Relaxed structures from a DFT study of Al on Zr's site near the interface of amorphous ZrO2 on amorphous Al2O3

They can include metastable forms and reference structures, such as a clean host or a free molecule. Learned potentials proposed many of the starting structures, and made any amorphous part.

A periodic cell (Al53O158Zr39, charge +2, net moment 1 μB), relaxed in r2SCAN:
250
Lattice="11 0 0 0 11 0 0 0 23.5601" pbc="T T T"
O 0.765 4.473 0.063
Zr 0.08 6.497 0.175
Zr 1.175 9.449 0.278
Zr 4.651 2.219 0.444
O 2.389 0.116 0.459
O 9.645 3.051 0.485
O 3.925 5.33 0.472
O 6.985 7.133 0.481
Zr 8.138 1.767 0.792
O 9.897 8.08 0.999
Zr 7.973 8.8 1.028
Zr 4.448 9.972 1.014
O 8.514 10.867 1.328
O 1.408 7.609 1.43
O 4.366 7.708 1.435
O 0.879 1.871 1.571
O 7.518 4.904 1.573
O 6.248 9.708 1.77
Zr 5.483 5.723 1.905
O 4.367 1.006 1.993
O 5.043 3.629 2.043
Zr 0.042 3.715 2.105
O 10.28 5.695 2.065
O 0.621 9.934 2.181
O 7.009 1.627 2.59
Zr 2.064 0.568 2.712
O 3.229 9.788 2.657
O 1.758 4.216 2.875
Zr 10.723 8.095 2.893
O 8.521 8.933 3.084
Zr 3.079 7.84 3.264
Zr 7.396 10.723 3.321
Zr 8.435 5.314 3.371
O 4.054 6.067 3.387
O 6.791 6.651 3.353
Zr 5.224 2.369 3.635
O 9.585 3.511 3.564
O 1.351 6.906 3.905
O 3.346 1.58 4.106
O 8.999 0.553 4.245
O 7.048 3.916 4.215
O 9.566 6.931 4.285
O 0.988 0.737 4.374
Zr 2.726 4.822 4.46
O 6.202 9.601 4.544
O 0.175 8.989 4.725
O 4.52 3.918 4.817
Zr 7.608 7.902 4.893
Zr 8.406 2.419 4.956
O 3.599 8.297 5.144
O 6.454 1.5 5.171
O 1.739 3.351 5.519
Zr 10.453 10.728 5.498
O 7.715 5.97 5.74
Zr 0.343 7.142 5.746
O 8.779 9.317 5.784
Zr 2.361 1.383 5.918
Zr 6.112 4.688 6.047
O 1.991 5.885 6.123
O 10.127 1.824 6.157
Zr 4.876 9.397 6.215
O 4.208 0.39 6.397
O 10.444 5.453 6.432
O 1.351 10.806 6.629
O 7.982 3.445 6.661
O 6.554 8.262 6.665
O 4.498 5.742 7.067
Zr 0.911 4.145 7.212
O 5.201 3.225 7.265
O 7.858 0.694 7.441
Zr 5.887 1.327 7.356
O 1.122 8.057 7.391
O 10.043 10.434 7.577
Zr 8.792 5.273 7.711
Zr 7.973 9.489 7.676
O 1.804 2.324 7.827
Zr 2.988 6.914 7.833
O 3.761 8.807 7.987
O 5.928 10.295 8.036
Zr 9.527 1.703 8.056
O 6.828 5.212 8.128
O 8.993 7.438 8.063
O 10.2 3.637 8.23
Zr 0.874 9.888 8.368
O 1.633 5.454 8.561
Zr 5.162 4.487 8.916
O 4.479 1.266 9.113
O 6.686 2.413 9.292
O 10.862 0.962 9.462
Zr 4.346 10.195 9.542
O 2.32 10.825 9.467
O 8.1 2.664 9.602
O 3.389 3.678 9.635
O 4.196 6.156 9.615
O 8.471 9.555 9.674
Zr 2.186 1.95 9.817
O 9.118 5.421 9.801
O 0.051 9.015 10.04
O 2.285 7.419 10.122
Zr 9.495 7.544 10.064
O 5.694 8.611 10.24
Zr 2.292 5.282 10.479
O 1.151 3.662 10.689
Al 8.883 3.945 10.78
Zr 5.408 1.978 11.019
O 5.614 4.119 10.979
O 5.653 10.987 11.025
Zr 4.369 7.467 11.215
Zr 7.207 9.704 11.239
Zr 10.232 0.537 11.367
O 10.945 6.807 11.359
O 3.375 9.215 11.404
O 3.494 1.777 11.501
O 9.896 2.724 11.589
O 8.231 7.829 11.566
Zr 1.317 8.579 11.672
O 8.218 0.458 11.826
O 1.073 1.362 11.805
O 8.066 4.572 12.192
Al 0.539 3.173 12.261
Al 6.339 4.889 12.334
O 3.06 6.055 12.265
O 5.995 6.625 12.316
O 10.854 9.91 12.431
O 6.388 2.188 12.832
Al 2.56 1.254 12.943
Al 10.694 6.354 13.055
Al 7.436 7.398 13.148
O 0.226 4.685 13.243
O 6.951 9.165 13.219
Al 8.106 1.461 13.366
O 1.905 2.9 13.52
O 1.08 7.454 13.462
O 2.017 10.542 13.508
O 9.896 0.898 13.685
O 8.974 6.425 13.746
O 4.157 0.719 13.802
Al 2.695 6.629 13.944
O 6.505 4.623 14.089
Al 8.314 4.626 14.094
O 3.59 8.24 14.099
Al 0.279 10.694 14.106
Al 5.577 1.592 14.305
O 8.688 2.909 14.312
Al 3.532 10.08 14.42
O 7.027 0.576 14.625
O 4.276 5.892 14.701
Al 6.824 9.826 14.848
Al 1.388 4.003 14.864
O 6.703 7.297 14.92
Al 10.17 2.132 15.099
O 0.753 1.167 15.218
Al 4.9 7.578 15.181
Al 5.269 4.611 15.318
O 1.842 5.722 15.288
O 10.697 9.664 15.415
O 5.173 9.568 15.456
O 5.151 2.799 15.563
O 10.766 3.787 15.657
O 8.153 9.191 15.821
O 8.386 5.186 15.951
Al 8.158 7.333 16.023
O 3.048 10.79 15.982
O 2.353 3.151 16.165
Al 2.141 1.296 16.259
O 9.458 1.201 16.407
O 9.932 7.087 16.363
Al 9.271 10.396 16.55
Al 10.169 5.228 16.606
Al 0.015 8.465 16.672
O 4.315 7.406 16.84
O 5.766 4.909 17.044
Al 2.115 6.192 17.003
Al 4.337 10.257 17.171
Al 5.411 2.352 17.319
O 1.584 7.894 17.313
Al 7.51 4.613 17.398
O 7.155 2.833 17.518
O 5.273 0.687 17.554
O 0.581 5.525 17.626
Al 8.399 1.612 17.711
O 7.369 7.138 17.655
O 10.308 9.683 17.829
O 7.963 10.938 17.792
O 2.437 1.519 17.957
Al 2.465 3.347 17.96
Al 5.615 7.595 17.972
O 9.447 4.381 18.144
O 3.091 5.169 18.065
O 5.512 9.3 18.234
O 2.964 10.039 18.395
O 4.326 3.159 18.553
Al 4.792 4.966 18.591
Al 2.132 8.62 18.852
Al 6.834 10.232 18.883
O 1.087 3.534 19.132
O 7.716 5.077 19.161
O 9.108 1.986 19.259
Al 0.12 5.081 19.32
O 5.317 6.522 19.311
Al 2.674 0.472 19.446
Al 8.087 7.056 19.381
Al 10.681 10.348 19.428
O 9.795 6.805 19.647
O 7.716 8.868 19.652
O 0.847 0.593 19.75
Al 8.814 3.706 19.784
O 0.683 8.951 19.826
O 3.051 7.881 20.149
O 6.68 0.399 20.265
O 1.122 6.199 20.293
Al 0.983 2.267 20.367
O 5.396 4.377 20.365
O 2.733 1.987 20.457
Al 3.98 3.182 20.556
Al 0.027 7.55 20.64
O 9.444 10.744 20.588
Al 8.257 1.198 20.693
O 10.209 4.203 20.731
O 3.736 10.623 20.761
O 7.805 2.957 21.006
Al 2.724 6.296 21.031
Al 5.783 6.022 21.099
O 7.301 6.937 21.052
O 3.031 4.524 21.329
Al 7.254 8.673 21.349
Al 3.982 8.877 21.324
Al 5.272 0.272 21.443
O 5.051 2.196 21.587
O 5.673 9.341 21.639
Al 6.378 3.402 21.828
O 4.417 6.916 21.864
O 0.44 2.381 22.06
O 0.13 8.062 22.333
Al 9.494 10.587 22.352
O 8.44 0.982 22.471
Al 10.361 3.824 22.537
O 6.47 5.027 22.49
O 8.375 9.23 22.578
O 2.08 6.37 22.753
O 9.437 5.473 22.917
O 3.199 8.85 23.024
O 0.07 10.924 23.016
Al 2.555 4.52 23.119
O 5.156 0.325 23.225
Al 1.3 1.488 23.412
O 2.789 2.747 23.411
O 6.582 2.694 23.498
Al 7.776 5.635 23.505
Al 3.588 7.053 23.51

A periodic cell (Al53O158Zr39, charge +1), relaxed in r2SCAN:
250
Lattice="11 0 0 0 11 0 0 0 23.5601" pbc="T T T"
O 0.726 4.469 0.062
Zr 0.044 6.496 0.153
Zr 1.147 9.439 0.269
Zr 4.627 2.216 0.431
O 2.364 0.112 0.457
O 9.617 3.056 0.478
O 3.873 5.33 0.486
O 6.955 7.137 0.508
Zr 8.112 1.773 0.777
O 9.883 8.091 0.993
Zr 7.953 8.806 1.025
Zr 4.427 9.967 1.002
O 8.482 10.874 1.341
O 1.385 7.601 1.428
O 4.341 7.707 1.426
O 0.847 1.863 1.566
O 7.501 4.912 1.556
O 6.223 9.705 1.773
Zr 5.465 5.729 1.883
O 4.345 1.008 1.987
O 5.029 3.633 2.037
Zr 0.019 3.714 2.085
O 10.256 5.701 2.062
O 0.608 9.928 2.18
O 6.992 1.634 2.595
Zr 2.049 0.566 2.699
O 3.216 9.789 2.655
O 1.734 4.206 2.87
Zr 10.708 8.082 2.886
O 8.505 8.93 3.083
Zr 8.418 5.314 3.349
Zr 3.064 7.84 3.255
Zr 7.38 10.727 3.311
O 4.038 6.067 3.379
O 6.77 6.644 3.36
Zr 5.209 2.378 3.626
O 9.565 3.509 3.551
O 1.344 6.893 3.905
O 3.332 1.585 4.1
O 8.982 0.551 4.245
O 7.034 3.919 4.211
O 9.553 6.928 4.283
O 0.975 0.737 4.366
Zr 2.708 4.823 4.447
O 6.193 9.604 4.545
O 0.168 8.983 4.72
O 4.505 3.924 4.819
Zr 8.393 2.421 4.949
Zr 7.6 7.899 4.889
O 3.591 8.302 5.136
O 6.438 1.511 5.176
O 1.725 3.355 5.518
Zr 10.443 10.726 5.489
O 7.707 5.974 5.748
Zr 0.346 7.145 5.747
O 8.771 9.316 5.781
Zr 2.35 1.385 5.909
Zr 6.108 4.69 6.045
O 1.996 5.886 6.126
O 10.117 1.819 6.15
Zr 4.869 9.398 6.21
O 4.198 0.391 6.395
O 10.451 5.459 6.436
O 1.342 10.808 6.62
O 7.983 3.451 6.655
O 6.547 8.262 6.662
O 4.506 5.75 7.069
Zr 0.92 4.15 7.221
O 5.205 3.233 7.273
O 7.85 0.697 7.442
Zr 5.877 1.328 7.357
O 1.125 8.059 7.393
O 10.035 10.434 7.567
Zr 8.796 5.277 7.708
Zr 7.969 9.487 7.674
O 1.814 2.327 7.824
Zr 2.997 6.909 7.836
O 3.763 8.802 7.989
O 5.925 10.294 8.031
Zr 9.523 1.702 8.051
O 6.836 5.217 8.132
O 8.993 7.442 8.059
O 10.204 3.635 8.222
Zr 0.867 9.897 8.365
O 1.65 5.455 8.571
Zr 5.179 4.492 8.93
O 4.478 1.264 9.112
O 6.688 2.416 9.297
O 10.857 0.953 9.452
Zr 4.349 10.191 9.546
O 2.323 10.824 9.455
O 8.105 2.672 9.597
O 3.411 3.673 9.641
O 4.209 6.162 9.621
O 8.476 9.561 9.67
Zr 2.207 1.945 9.814
O 9.133 5.423 9.796
O 0.063 9.018 10.034
Zr 9.503 7.55 10.064
O 2.295 7.406 10.165
O 5.701 8.61 10.244
Zr 2.314 5.273 10.496
O 1.168 3.649 10.67
Al 8.893 3.95 10.784
Zr 5.42 1.98 11.034
O 5.628 4.121 10.986
O 5.665 10.989 11.016
Zr 4.376 7.472 11.234
Zr 7.217 9.705 11.242
Zr 10.233 0.546 11.367
O 10.94 6.832 11.363
O 3.39 9.232 11.388
O 3.506 1.762 11.503
O 9.914 2.727 11.574
O 8.237 7.83 11.559
Zr 1.324 8.599 11.686
O 8.218 0.471 11.822
O 1.084 1.353 11.794
O 8.075 4.566 12.193
Al 0.556 3.174 12.25
Al 6.354 4.897 12.343
O 3.109 6.011 12.273
O 6.015 6.633 12.314
O 10.843 9.91 12.428
O 6.379 2.18 12.845
Al 2.565 1.245 12.946
Al 10.712 6.354 13.054
O 0.266 4.696 13.196
Al 7.46 7.398 13.155
O 6.986 9.171 13.221
Al 8.104 1.457 13.377
O 1.117 7.446 13.446
O 1.917 2.892 13.508
O 2.022 10.515 13.486
O 9.902 0.898 13.678
O 8.994 6.418 13.733
O 4.15 0.724 13.822
Al 2.734 6.608 13.942
O 6.521 4.633 14.089
Al 8.322 4.628 14.126
O 3.623 8.228 14.059
Al 0.281 10.686 14.109
Al 5.577 1.592 14.334
O 8.692 2.904 14.307
Al 3.54 10.067 14.418
O 7.032 0.569 14.627
O 4.314 5.899 14.717
Al 1.417 3.993 14.861
O 6.725 7.308 14.917
Al 6.837 9.817 14.857
Al 10.181 2.13 15.094
O 0.768 1.152 15.204
Al 4.92 7.585 15.182
O 1.879 5.708 15.274
Al 5.32 4.631 15.355
O 5.175 9.566 15.432
O 10.693 9.653 15.407
O 5.176 2.823 15.566
O 10.787 3.78 15.602
O 8.149 9.189 15.852
O 8.376 5.192 15.959
O 3.026 10.752 15.979
Al 8.165 7.306 16.053
O 2.366 3.128 16.159
Al 2.148 1.278 16.264
O 9.47 1.204 16.407
O 9.939 7.068 16.363
Al 10.168 5.163 16.635
Al 9.265 10.401 16.563
Al 0.007 8.448 16.667
O 4.322 7.435 16.836
Al 2.133 6.186 16.999
O 5.795 4.908 17.078
Al 4.334 10.26 17.171
Al 5.442 2.381 17.327
O 1.587 7.892 17.301
O 5.254 0.711 17.47
Al 7.58 4.674 17.518
O 7.175 2.853 17.554
O 0.612 5.509 17.596
Al 8.436 1.651 17.731
O 7.354 7.112 17.664
O 10.309 9.676 17.819
O 7.985 10.965 17.823
O 2.43 1.507 17.962
Al 2.482 3.344 17.955
Al 5.614 7.603 17.987
O 9.481 4.343 18.103
O 3.121 5.165 18.055
O 5.529 9.322 18.217
O 2.964 10.03 18.404
O 4.327 3.146 18.567
Al 4.825 4.962 18.624
Al 2.113 8.614 18.848
Al 6.87 10.207 18.898
O 1.106 3.526 19.125
O 9.112 2.011 19.291
Al 0.075 5.035 19.263
O 7.558 5.106 19.281
O 5.277 6.558 19.339
Al 8.018 6.93 19.438
Al 10.656 10.333 19.423
Al 2.647 0.463 19.452
O 0.818 0.581 19.742
Al 8.746 3.79 19.749
O 9.747 6.79 19.652
O 7.675 8.812 19.664
O 0.657 8.937 19.818
O 3.008 7.873 20.16
O 6.669 0.383 20.274
O 1.083 6.174 20.259
Al 0.938 2.265 20.351
O 5.286 4.386 20.416
O 2.691 1.962 20.479
Al 3.917 3.177 20.574
Al 10.993 7.524 20.613
O 9.409 10.731 20.573
Al 8.24 1.228 20.686
O 10.183 4.19 20.718
O 3.712 10.608 20.768
O 7.769 2.97 21.002
Al 2.674 6.275 21.018
Al 5.758 6.021 21.098
O 7.276 6.942 21.159
O 2.946 4.503 21.35
Al 3.957 8.857 21.326
Al 5.25 0.261 21.438
Al 7.227 8.675 21.361
O 5.011 2.184 21.59
O 5.643 9.336 21.663
Al 6.332 3.409 21.805
O 4.377 6.909 21.872
O 0.409 2.37 22.057
O 0.095 8.052 22.314
Al 9.476 10.587 22.329
O 8.439 0.991 22.467
Al 10.325 3.817 22.509
O 6.409 5.018 22.515
O 8.347 9.247 22.589
O 2.035 6.37 22.749
O 9.405 5.474 22.91
O 3.162 8.848 23.028
O 0.047 10.914 23.01
Al 2.512 4.515 23.124
O 5.138 0.323 23.226
Al 1.274 1.484 23.402
O 2.757 2.742 23.427
O 6.555 2.686 23.487
Al 7.737 5.653 23.472
Al 3.545 7.047 23.505

A periodic cell (Al53O158Zr39, charge +1), relaxed in r2SCAN:
250
Lattice="11 0 0 0 11 0 0 0 23.5601" pbc="T T T"
O 0.725 4.472 0.074
Zr 0.045 6.504 0.154
Zr 1.122 9.439 0.308
Zr 4.62 2.21 0.434
O 2.343 0.108 0.48
O 9.611 3.055 0.476
O 3.862 5.323 0.483
O 6.995 7.139 0.518
Zr 8.106 1.769 0.788
O 9.939 8.142 0.982
Zr 7.977 8.814 1.017
Zr 4.427 9.961 1.018
O 8.501 10.874 1.341
O 4.346 7.692 1.431
O 1.406 7.576 1.457
O 0.838 1.867 1.584
O 7.484 4.892 1.582
O 6.239 9.707 1.755
Zr 5.441 5.709 1.898
O 4.333 0.998 1.994
O 5.014 3.614 2.035
Zr 0.004 3.721 2.091
O 10.243 5.729 2.074
O 0.613 9.908 2.218
O 6.973 1.602 2.583
Zr 2.045 0.556 2.715
O 3.219 9.775 2.664
O 1.694 4.181 2.934
Zr 10.687 8.036 2.913
O 8.506 8.889 3.07
Zr 3.033 7.811 3.241
Zr 7.373 10.707 3.327
Zr 8.384 5.285 3.397
O 3.998 6.037 3.374
O 6.728 6.615 3.368
Zr 5.191 2.357 3.626
O 9.545 3.494 3.551
O 1.335 6.836 3.954
O 3.292 1.608 4.094
O 9.006 0.53 4.218
O 7.003 3.859 4.216
O 9.549 6.903 4.313
O 0.99 0.687 4.41
Zr 2.669 4.819 4.502
O 6.166 9.56 4.516
O 0.158 8.947 4.747
O 4.474 3.91 4.802
Zr 8.39 2.377 4.947
Zr 7.581 7.867 4.876
O 6.447 1.442 5.141
O 3.543 8.262 5.126
Zr 10.435 10.698 5.501
O 1.719 3.355 5.609
O 7.728 5.892 5.67
O 8.713 9.333 5.741
Zr 0.336 7.118 5.79
Zr 2.343 1.369 5.929
Zr 6.062 4.663 6.03
O 10.113 1.769 6.157
O 1.971 5.864 6.222
Zr 4.841 9.348 6.182
O 4.188 0.344 6.299
O 10.474 5.428 6.493
O 6.516 8.177 6.618
O 8.028 3.394 6.661
O 1.337 10.81 6.713
O 4.445 5.706 7.041
O 5.199 3.188 7.234
Zr 5.838 1.271 7.323
O 7.823 0.673 7.422
Zr 0.956 4.147 7.353
O 1.089 8.021 7.458
Zr 7.925 9.455 7.642
O 9.995 10.374 7.557
Zr 8.758 5.215 7.653
O 1.859 2.314 7.888
Zr 2.989 6.872 7.885
Zr 9.483 1.677 8.041
O 6.787 5.2 8.011
O 8.944 7.444 8.009
O 3.745 8.774 7.992
O 5.919 10.221 7.953
O 10.21 3.604 8.27
Zr 0.794 9.856 8.414
O 1.731 5.417 8.759
Zr 5.132 4.54 8.908
O 4.34 1.04 8.964
O 6.674 2.435 9.193
O 10.789 0.876 9.448
O 8.07 2.579 9.647
O 4.223 6.233 9.57
O 8.451 9.543 9.642
Zr 4.368 10.101 9.573
O 8.932 5.407 9.714
O 2.211 10.613 9.731
Zr 2.34 1.859 9.831
O 3.872 3.248 9.767
Zr 9.429 7.544 9.997
O 0.036 8.899 10.08
O 2.28 7.553 10.29
O 5.771 8.588 10.252
O 1.49 3.642 10.66
O 5.788 0.086 10.815
Al 8.835 3.967 10.752
Zr 5.347 2.093 10.9
O 5.861 4.213 10.886
Zr 1.673 5.67 10.855
O 10.791 6.445 11.153
Zr 4.446 7.373 11.214
Zr 7.224 9.755 11.227
Zr 10.188 0.674 11.374
O 3.553 1.467 11.527
O 10.018 2.845 11.486
O 3.62 9.239 11.505
O 8.313 7.87 11.603
Zr 1.528 9.023 11.639
O 8.204 0.537 11.845
O 1.088 1.385 11.824
Al 0.692 3.187 12.17
O 8.162 4.578 12.245
Al 6.431 4.896 12.344
O 3.174 5.972 12.265
O 6.07 6.636 12.324
O 10.833 10.028 12.392
O 6.28 2.246 12.805
Al 10.68 6.404 12.942
Al 2.571 1.253 12.977
O 0.511 4.825 12.986
O 1.145 7.495 13.097
Al 7.481 7.447 13.164
O 6.971 9.21 13.214
Al 8.031 1.503 13.386
O 2.021 10.478 13.424
O 1.989 2.927 13.495
O 9.859 0.952 13.69
O 9.047 6.446 13.738
O 4.076 0.763 13.947
Al 2.739 6.643 13.883
O 6.543 4.681 14.097
O 3.558 8.241 14.13
Al 0.245 10.734 14.079
Al 8.336 4.661 14.153
Al 5.52 1.659 14.31
O 8.645 2.927 14.329
Al 3.525 10.065 14.447
O 6.971 0.622 14.611
O 4.31 5.931 14.725
Al 1.474 4.042 14.821
Al 6.814 9.865 14.846
O 6.732 7.346 14.923
O 0.793 1.192 15.13
Al 10.174 2.177 15.056
O 1.849 5.798 15.216
Al 4.907 7.612 15.199
O 10.781 3.88 15.439
Al 5.336 4.679 15.352
O 5.159 9.582 15.426
O 10.702 9.686 15.386
O 5.159 2.886 15.556
O 8.145 9.251 15.833
O 8.386 5.233 15.961
O 2.948 10.702 15.998
O 2.339 3.161 16.148
Al 8.159 7.372 16.073
Al 2.149 1.288 16.243
O 9.514 1.258 16.412
O 9.934 7.123 16.374
Al 10.175 5.209 16.601
Al 9.27 10.453 16.55
Al 0.011 8.497 16.672
O 4.315 7.472 16.857
Al 2.149 6.229 16.968
O 5.814 4.952 17.074
Al 4.313 10.272 17.171
Al 5.438 2.408 17.301
O 1.582 7.922 17.306
O 5.212 0.743 17.397
O 7.174 2.873 17.528
Al 7.592 4.682 17.506
O 0.63 5.518 17.55
Al 8.45 1.693 17.722
O 7.351 7.17 17.673
O 7.981 0.01 17.8
O 10.315 9.732 17.808
O 2.431 1.527 17.94
Al 2.487 3.368 17.941
O 3.132 5.188 18.013
Al 5.61 7.641 18.005
O 9.505 4.346 18.069
O 5.54 9.366 18.217
O 2.969 10.048 18.423
O 4.334 3.173 18.551
Al 4.83 4.989 18.611
Al 2.113 8.633 18.859
Al 6.898 10.229 18.898
O 1.116 3.549 19.11
Al 0.089 5.057 19.233
O 9.107 2.041 19.289
O 7.583 5.125 19.257
O 5.271 6.579 19.342
Al 2.648 0.49 19.449
Al 8.029 6.951 19.429
Al 10.661 10.366 19.424
O 9.761 6.794 19.63
O 0.823 0.614 19.739
Al 8.763 3.816 19.748
O 7.705 8.843 19.665
O 0.646 8.958 19.811
O 1.104 6.197 20.222
O 3.007 7.9 20.174
O 6.671 0.412 20.262
Al 0.946 2.298 20.352
O 5.301 4.404 20.41
O 2.7 1.994 20.459
Al 3.933 3.198 20.567
Al 0.001 7.532 20.602
O 9.415 10.77 20.571
Al 8.24 1.257 20.689
O 10.208 4.208 20.71
O 3.705 10.634 20.78
O 7.79 3.004 21.015
Al 2.679 6.292 21.019
Al 5.759 6.037 21.105
O 7.274 6.959 21.133
O 2.951 4.515 21.342
Al 3.949 8.884 21.343
Al 5.252 0.277 21.437
Al 7.232 8.688 21.355
O 5.02 2.199 21.584
O 5.646 9.351 21.645
Al 6.341 3.423 21.817
O 4.376 6.917 21.879
O 0.41 2.378 22.059
O 0.098 8.04 22.303
Al 9.472 10.606 22.327
O 8.42 0.998 22.468
Al 10.323 3.822 22.512
O 6.418 5.034 22.521
O 8.359 9.254 22.575
O 2.029 6.371 22.744
O 9.405 5.472 22.919
O 3.158 8.851 23.044
O 0.041 10.919 23.02
Al 2.507 4.512 23.118
O 5.12 0.322 23.225
Al 1.261 1.483 23.418
O 2.75 2.737 23.422
O 6.548 2.689 23.492
Al 7.743 5.635 23.51
Al 3.538 7.046 23.512
